With LC-ωPBE-D3(BJ)/SMD//B3LYP-D4, we obtain for the aqueous cleavage of the Si-Si bond of SiH(NH2)2-SiH3 (a cluster model of silicon-rich nitride) by F⁻ (3 further explicit waters, etchant at 1 mol/L, associative path) (remark: this method missed its lab check) a Gibbs free energy of the reactant complex relative to the separated reactants at 25 °C of 40.4 kJ/mol, a G(TS1) − G(separated reactants) for Si–F formation at 25 °C of 49.9 kJ/mol, a ΔG of the first intermediate (adduct) vs. separated reactants at 25 °C of 43.7 kJ/mol, a Gibbs free energy ΔG at 25 °C of the second transition state, in which the Si–Si bond breaks, referenced to infinitely separated reactants of 76.1 kJ/mol, a Gibbs free energy change at 25 °C from the separated reactants to the second intermediate, with the bond broken and a new group bonded to the central atom of 58.9 kJ/mol and a TS3 free energy referenced to the free reactants (H transfer, 25 °C) of 76.8 kJ/mol.
With r2SCAN-D4/SMD//B3LYP-D4, we obtain for the aqueous oxidation of the Si-B bond of SiH2(OH)-BH3⁻ (a cluster model of boron-doped silicon) by H2O2 with F⁻ (3 additional explicit water molecules, 1 M preassociated etchant, single-step oxidation) (remark: this method missed its lab check; continuum solvation is poor at so high a charge) a Gibbs free energy of the reactant complex relative to the separated reactants at 25 °C of 17.4 kJ/mol, a Gibbs energy of the transition state relative to the separated reactants (Si-O forms, B-O forms, Si-B breaks, O-O breaks and H transfer, 25 °C) of 96.6 kJ/mol and a relative free energy of the product complex (PC) at 25 °C, with the sum of the isolated reactants set to zero of -459.9 kJ/mol.
With ωB97M-V/C-PCM//B3LYP-D4, we obtain for OH⁻-mediated Si–O bond scission in the SiO$_{2}$ model cluster Si(OSiH$_{3}$)F$_{2}$-OSiH$_{3}$ in water (no extra explicit H2O, [etchant] = 1 M, associative mechanism) (remark: this method missed its lab check; with so few waters the separated reactants lie too high, so the etchant seems too reactive) a Gibbs free energy of the reactant complex relative to the separated reactants at 25 °C of 21.4 kJ/mol, a G(TS1) − G(separated reactants) for Si–O formation at 25 °C of 33.8 kJ/mol, a G(adduct intermediate) − G(separated reactants) at 25 °C of -137.0 kJ/mol, a Gibbs energy of the Si–O cleavage/H-transfer transition state TS2 at 25 °C relative to the reactants at infinite separation of -67.3 kJ/mol and a relative free energy of the product complex (PC) at 25 °C, with the sum of the isolated reactants set to zero of -97.3 kJ/mol.
Calculations on the aqueous cleavage of the Si-O bond of Si(OSiH3)F2-OSiH3 (a cluster model of SiO2) by water (1 further explicit water, in pure water, associative path) with ωB97M-V/C-PCM//B3LYP-D4 (remark: this method missed its lab check) yield a Gibbs free energy of the reactant complex relative to the separated reactants at 25 °C of 20.2 kJ/mol, a G(TS1) − G(separated reactants) for Si–O formation at 25 °C of 36.2 kJ/mol, a ΔG of the first intermediate (adduct) vs. separated reactants at 25 °C of 35.2 kJ/mol, a free energy at 25 °C of the second activated complex (2 hydrogen transfers) relative to the sum of the individual reactant free energies of 78.2 kJ/mol, a G$_{rel}$ of intermediate 2 (adduct, 25 °C, reference: reactants at infinite separation) of 46.7 kJ/mol and a Gibbs free energy of TS3 (Si-O bond cleavage) relative to the separated reactants at 25 °C of 45.3 kJ/mol.
Calculations on the aqueous oxidation of the Ge-Ge bond of GeH-Ge at a corner of a ten-atom cage cut from germanium and capped with H, as on a (111) face (a cluster model of germanium) by HO2⁻ (3 further explicit waters, etchant at 1 mol/L, multistep oxidation) with PBE0-D3(BJ)/SMD//B3LYP-D4 (remark: this method missed its lab check) yield a Gibbs free energy of the reactant complex relative to the separated reactants at 25 °C of 17.5 kJ/mol, a relative Gibbs energy of the intermediate (bond unbroken, 25 °C, separated reactants = 0) of 101.1 kJ/mol, a G$_{rel}$ of TS2 (Ge–O formation + Ge–Ge scission + O–O scission + H transfer, 25 °C, zero at isolated reactants) of 108.7 kJ/mol and a relative free energy of the product complex (PC) at 25 °C, with the sum of the isolated reactants set to zero of -278.9 kJ/mol.
With ωB97M-V/C-PCM//B3LYP-D4, we obtain for the aqueous-phase reaction of HF and CH3COOH with the silicon cluster model SiH(SiH$_{3}$)$_{2}$-SiH$_{3}$ that breaks the Si–Si bond (reactants plus 3 explicit H2O, preformed etchant complex conc. 1 M, associative mechanism) (remark: this method missed its lab check) a Gibbs free energy of the reactant complex relative to the separated reactants at 25 °C of 32.1 kJ/mol.
With ωB97M-V/C-PCM//B3LYP-D4, we obtain for aqueous-phase scission of the silicon–oxygen bond in SiF$_{3}$-OSi(OH)$_{3}$ (a molecular model for SiO$_{2}$) by HF (6 extra explicit H2O, [etchant] = 1 M, associative pathway) (remark: this method missed its lab check) a Gibbs free energy of the reactant complex relative to the separated reactants at 25 °C of 17.4 kJ/mol, a Gibbs energy of activation for TS1 measured from the separated reactants (Si-F formation and H transfer, 25 °C) of 36.4 kJ/mol, a ΔG of the first intermediate (adduct) vs. separated reactants at 25 °C of -1.6 kJ/mol, a G$_{rel}$(TS2) at 25 °C (Si–O bond making, isolated reactants = 0) of 17.3 kJ/mol, a G$_{rel}$ of intermediate 2 (adduct, 25 °C, reference: reactants at infinite separation) of 3.0 kJ/mol and a TS3 free energy referenced to the free reactants (H transfer, 25 °C) of 2.0 kJ/mol.
With ωB97M-V/C-PCM//B3LYP-D4, we obtain for the aqueous cleavage of the Si-O bond of Si(OH)3-OC(O)CH3 (a cluster model of deposited SiO2) by water (helped by H3PO4) (3 extra explicit H2O, [etchant] = 1 M, associative pathway) (remark: this method missed its lab check) a Gibbs free energy of the reactant complex relative to the separated reactants at 25 °C of 20.3 kJ/mol, a ΔG of the first intermediate (adduct) vs. separated reactants at 25 °C of 49.7 kJ/mol, a G$_{rel}$ of intermediate 2 (adduct, 25 °C, reference: reactants at infinite separation) of 39.0 kJ/mol, a Gibbs free energy of TS3 (Si-O bond cleavage) relative to the separated reactants at 25 °C of 51.4 kJ/mol and a relative free energy of the product complex (PC) at 25 °C, with the sum of the isolated reactants set to zero of -1.3 kJ/mol.
Calculations on the aqueous oxidation of the Si-Si bond of SiH2(SiH3)-SiH3 (a cluster model of silicon) by H2O2 (no further explicit waters, etchant at 1 mol/L, one-step oxidation) with ωB97M-V/SMD//B3LYP-D4 (remark: this method missed its lab check) yield a Gibbs free energy of the reactant complex relative to the separated reactants at 25 °C of 25.9 kJ/mol, a Gibbs energy of the transition state relative to the separated reactants (2 Si-O bonds form, Si-Si breaks and O-O breaks, 25 °C) of 158.2 kJ/mol and a relative free energy of the product complex (PC) at 25 °C, with the sum of the isolated reactants set to zero of -476.3 kJ/mol.
With LC-ωPBE-D3(BJ)/SMD//B3LYP-D4, we obtain for HF$_{2}$⁻-mediated Mo–O bond scission in the MoO$_{3}$ model cluster MoO$_{2}$(OH)-OMoO$_{2}$OH in water (1 M etchant, 3 more waters treated explicitly, bond from the metal to the incoming group forms first) (remark: this method missed its lab check; includes the metal's uptake of water; the metal may hold too few waters; forms with a further bridge, which can be much lower, were left out) a Gibbs free energy of the reactant complex relative to the separated reactants at 25 °C of -13.3 kJ/mol, a Gibbs free energy at 25 °C of intermediate Int1 (after the metal binds a new ligand other than water, before bond cleavage) referenced to the infinitely separated reactants of -23.5 kJ/mol and a Gibbs free energy of TS3 (Mo-O bond cleavage) relative to the separated reactants at 25 °C of -12.0 kJ/mol.
With r2SCAN-D4/SMD//B3LYP-D4, we obtain for the aqueous cleavage of the Ge-O bond of Ge(OH)-OGeOH (a cluster model of GeO) by OH⁻ (3 further explicit waters, etchant at 1 mol/L, associative path) (remark: this method missed its lab check) a Gibbs free energy of the reactant complex relative to the separated reactants at 25 °C of 7.1 kJ/mol, a Gibbs energy of activation for TS1 measured from the separated reactants (Ge-O formation and H transfer, 25 °C) of 7.6 kJ/mol, a ΔG of the first intermediate (adduct) vs. separated reactants at 25 °C of -60.2 kJ/mol, a free energy at 25 °C of the second activated complex (2 hydrogen transfers) relative to the sum of the individual reactant free energies of -13.0 kJ/mol, a G$_{rel}$ of intermediate 2 (adduct, 25 °C, reference: reactants at infinite separation) of -19.7 kJ/mol and a Gibbs free energy of TS3 (Ge-O bond cleavage) relative to the separated reactants at 25 °C of 9.7 kJ/mol.
Calculations on the titanium silicate model compound SiF$_{3}$-OTi(OH)$_{3}$ undergoing Si–O cleavage by HF combined with H$_{3}$O⁺ in aqueous medium (reactants plus 3 explicit H2O, preformed etchant complex conc. 1 M, associative mechanism) with ωB97M-V/SMD//B3LYP-D4 (remark: this method missed its lab check; includes the metal's uptake of water; the metal may hold too few waters; forms with a further bridge, which can be much lower, were left out) yield a Gibbs free energy of the reactant complex relative to the separated reactants at 25 °C of -10.0 kJ/mol, a Gibbs free energy of the first transition state (Si-F bond formation and 2 H transfers) relative to the separated reactants at 25 °C of -3.1 kJ/mol, a ΔG of the first intermediate (adduct) vs. separated reactants at 25 °C of -38.1 kJ/mol, a G$_{rel}$(TS2) at 25 °C (Si–O bond making, isolated reactants = 0) of -18.2 kJ/mol, a G$_{rel}$ of intermediate 2 (adduct, 25 °C, reference: reactants at infinite separation) of -39.3 kJ/mol and a free energy of the third transition state (Si-O bond breaking with hydrogen transfer) with respect to the isolated reactants at 25 °C of -7.0 kJ/mol.